compound  symmetry  system  method  remark  distance of the deepest charge transition level from the closer band edge, calculated with HSE06 [eV]  HSE06 dopant donor ionization energy E_C − E_D [eV]
ilmenite-type ZnSiO3  R-3  F on O's site  a hydrogen-like model (on r2SCAN's band mass)  a hydrogen-like estimate  0.03  0.03